Crystal  Space group  System  Theory  Remark  Result
NaCl-type MgO with 4 Sr substituted for Mg per 16 formula units  -  one fully relaxed SQS supercell, Cm symmetry, apc ≤ bpc ≤ cpc  DFT-LDA  the same calculation in PBEsol on the r2SCAN+rVV10 structure missed its lab check  ε∞,aa 3.53; high-frequency dielectric constant along b 3.53; cc component of the high-frequency dielectric tensor ε∞ 3.58
otherwise Cl-passivated Si(001)-(2 × 1) surface  -  reaction SiF4(g) → SiF3* + F* (dissociative adsorption) at the two atoms of one dimer (bare Si and bare Si), 2.36 nm² supercell  transition-state theory on HSE06-D3(BJ)//r2SCAN+rVV10 with a ωB97M-V cluster correction  r2SCAN+rVV10 missed its lab check on barriers  log10 k for the surface reaction of the adsorbed reactant (k in s⁻¹, 800 °C) 9.3; log10 k for the surface reaction of the adsorbed reactant (k in s⁻¹, 1000 °C) 9.6
C-type Dy2O3  -  Mo_{i}  HSE  a lower state may be missing; this method missed its lab check on levels  emission FWHM at 300 K for hole capture in charge state +2 0.60 eV
amorphous ZrO2  -  one N2 molecule, at one cell's bottleneck, centred 1.51 Å from the nearest atom of the undisturbed glass, closest contact N to O 2.03 Å  transition-state theory on r2SCAN+rVV10  not checked against measurements; a learned potential made the glass; for the intact gas, which may also react with the glass; one of the path's saddles is unconfirmed, so the barrier may be too low; a lower path may be missing; uncertain by an order of magnitude or more; a real film may be far more permeable  decadic logarithm of the gas permeability coefficient in mol·m⁻¹·s⁻¹·Pa⁻¹ for that cell at infinite dilution and 25 °C -101.1; decadic logarithm of the gas permeability coefficient in mol·m⁻¹·s⁻¹·Pa⁻¹ for that cell at infinite dilution and 200 °C -69.6; decadic logarithm of the gas permeability coefficient in mol·m⁻¹·s⁻¹·Pa⁻¹ for that cell at infinite dilution and 400 °C -53.6
clean AlN(10-10)  -  etch step HBr(g) → Br (on 1 Al) + H (on 1 N) (HBr splitting its H-Br bond, starting over Al and N), 0.93 nm² surface cell  HSE06-D3(BJ)//r2SCAN+rVV10  not checked against measurements  energy of the product state with respect to the non-interacting reactants -3.65 eV
Ti(CH3CH(CH2)CH3)(CH3)Cl2 adsorbed on Al-terminated γ-TiAl(110)  -  -  optB88-vdW//rev-vdW-DF2  the same calculation in rev-vdW-DF2 missed its lab check  ΔEf [Ti(s), CH4(g), HCl(g), H2(g) reference] -1.68 eV
second intermediate in the aqueous cleavage of the Si-O bond of Si(NH2)(OH)2-OSiH3 (a cluster model of silicon oxynitride) by HF2⁻  -  3 further explicit waters, etchant at 1 mol/L, associative path; at this point: adduct  ωB97M-V/SMD//B3LYP-D4  -  Wiberg bond index (WBI) for the Si-O bond to the departing group 0.57; intrinsic atomic orbital (IAO) charge on the Si center 1.88 e; IAO charge on the leaving O -1.03 e
Nb  Im-3m  Re on Nb's site next to a vacancy of Nb, in the lowest form on its migration path  r²SCAN  the same calculation in PBEsol missed its lab check  algebraically smallest eigenvalue of Pij, the elastic dipole tensor (positive if the crystal expands) -12.8 eV; intermediate principal elastic dipole component (sign convention: positive = expansive) -12.8 eV; highest principal component of the elastic dipole tensor, P_max (positive for expansion of the host) -12.6 eV
a-GaZnO (Ga:Zn = 1:2)  -  Ga atom (neighbours O at 1.84, 1.84, 1.84 and 1.90 Å; nearest metal Zn at 2.99 Å; 3.62 Å from the defect) at an O vacancy holding one H (charge 0; as H on metal; the missing O was bonded to 3 Ga; nearest metals Ga at 1.7 Å, Ga at 1.9 Å, Ga at 2.1 Å, Zn at 2.6 Å and Zn at 3.4 Å)  r²SCAN  a learned potential made the glass; it may ionize in a larger cell; this form is never the stable one in HSE06  Ns↑ − Ns↓ in the atom's PAW sphere 0.004 electrons; spin-up minus spin-down p occupancy of the atom's PAW sphere 0.003 electrons; local d spin magnetization in the PAW sphere 0.001 electrons
CuAu-type In0.5Ga0.5As  -  Va_{In}–H_{i} pair, In and Ga in alternate (001) planes (the real alloy is mostly random), charge -2, atom: As with 2 Ga at 2.44 to 2.45 Å and 1 In at 2.61 Å, 2.3 Å from the defect  r²SCAN  -  ground-state partial charge on arsenic from Bader analysis -0.54 e; Δq_Bader(As) relative to the pristine bulk 0.15 e
InN  P63mc  inversion domain boundary of the type IDB* on (10-10), under 3% tensile strain along the plane's normal, counting the work against that constant stress  r²SCAN  -  expansion normal to the fault plane 0.063 Å
substitutional N on the O site in freestanding SnO monolayer  -  -  r2SCAN+rVV10 + SOC  an unsure charge correction; such values missed their lab check  (-1/-2) defect level above the top of the valence band 4.14 eV; (-1/-2) defect level below the bottom of the conduction band -0.74 eV; charge-state transition energy E(-1/-2) on the absolute vacuum scale -1.72 eV
cubic Ag2LiGe  Fm-3m  -  LAK  not checked against measurements  specific Sharvin conductance, (001) plane 0.652 ×10¹⁵ S/m²; specific Sharvin conductance, (110) plane 0.642 ×10¹⁵ S/m²; specific Sharvin conductance, (111) plane 0.650 ×10¹⁵ S/m²; ⟨G/A⟩ in the ballistic limit, averaged over all plane normals 0.647 ×10¹⁵ S/m²
N2 adsorbed on Rh(111) precovered with 9.9 O per nm²  -  1.01 nm² cell  rev-vdW-DF2  the search may have missed a lower arrangement of the layer  N–N bond length in the adsorbate 1.10 Å
the gas-phase dissociative ionization e⁻ + Ir(CO)(PMe3) → Ir(PMe3) + CO⁺ + 2 e⁻  -  -  ωB97M-V//ωB97X-D3(BJ)  not checked against measurements  reaction threshold energy from thermochemistry at 0 K 16.46 eV
gas-phase reaction PbEt2 → PbHEt + C2H4  -  -  transition-state theory on r2SCAN-D4//PBE0-D3(BJ)  not checked against measurements; the saddle lies below the separated products  log10(k∞/s⁻¹) at 200 °C 3.4; log10(k∞/s⁻¹) at 300 °C 5.1; log10(k∞/s⁻¹) at 400 °C 6.3